compound, symmetry, functional, remark, result
Cr4La3O16Y, "P1, no. 1", r2SCAN+U, the magnetic order is undecided, net moment 0.00 μB/atom
FeZrTe, F-43m, HSEsol, -, theoretical band gap 1.84 eV
Be5Cu5Pd2, "P4/nmm, no. 129", PBEsol, -, energy of formation -0.25 eV/atom
Hg3S6TaW2, "P-62m, no. 189", "Meep, on r2SCAN+rVV10", -, contrast of the mask's dense lines 96.7 %; mask's difference in best focus between two pitches 5.8 nm